First-principles data

Al3PdNiCoZr3 (space group #174) was studied in r²SCAN, where its formation energy equals -0.69 eV per atom.
Cu2Ni5SiB2 (space group #127) was studied in r²SCAN, where its formation energy equals -0.23 eV per atom.
BiYTe (space group #139) was studied in r²SCAN+rVV10, where its formation energy equals -1.19 eV per atom.
RaCo2(PO4)2·H2O (space group #5) was studied in r²SCAN+U, where its formation energy equals -2.19 eV per atom.
Within r²SCAN, Sr2CuAu3Al4 (space group P-4m2) is found to have a formation energy of -0.59 eV per atom.
Within r²SCAN+rVV10, Au2SeBr3 (space group #2) is found to have a formation energy of -0.14 eV per atom.
K4Se4H2 (space group #12) was studied in r²SCAN+rVV10, where its formation energy equals -0.90 eV per atom.
C11H16Cl3N5Pd (space group #2) was studied in r²SCAN+rVV10, where its formation energy equals -0.21 eV per atom.
Al5Zn3 (space group #2) was studied in r²SCAN, where its formation energy equals 0.09 eV per atom.
Within r²SCAN, β′-ZnAu is found to have a formation energy of -0.22 eV per atom. In the lab, ZnAu (Pm-3m) shows a formation enthalpy of -46.1 kJ/mol (298 K).
AgYbGe (space group #189) was studied in r²SCAN, where its formation energy equals -0.57 eV per atom.
Within r²SCAN+rVV10, CaTl3Li3I8 (space group #166) is found to have a formation energy of -1.18 eV per atom.
DyLiGe (space group #189) was studied in r²SCAN, where its formation energy equals -0.82 eV per atom.
Within r²SCAN, CoTi3N (space group #63) is found to have a formation energy of -1.00 eV per atom.
Bi2Y4S9 (space group #165) was studied in r²SCAN+rVV10, where its formation energy equals -1.73 eV per atom.
W2VAlO8 (space group #13) was studied in r²SCAN+U, where its formation energy equals -2.46 eV per atom.
Within r²SCAN+rVV10, PaCs2SeI5 (space group #107) is found to have a formation energy of -1.47 eV per atom.
TlTa3O12Se2 (space group #164) was studied in r²SCAN, where its formation energy equals -2.18 eV per atom.
Within r²SCAN, PtMgSr (space group #189) is found to have a formation energy of -0.77 eV per atom.
GaIr2La2 (space group #15) was studied in r²SCAN, where its formation energy equals -0.85 eV per atom.
CaSiF6 (space group #148) was studied in r²SCAN, where its formation energy equals -3.77 eV per atom. Measurements on CaSiF6 (tetragonal) find a formation enthalpy of -2824 kJ/mol, or -3.659 eV/atom (298.15 K).
Ba3Y2O5Cl2 (space group I4/mmm) was studied in r²SCAN, where its formation energy equals -3.32 eV per atom.
MgTiSnP3O12 (space group #161) was studied in r²SCAN+U, where its formation energy equals -2.63 eV per atom.
AuSrBaGeSi2 (space group #69) was studied in r²SCAN, where its formation energy equals -0.68 eV per atom.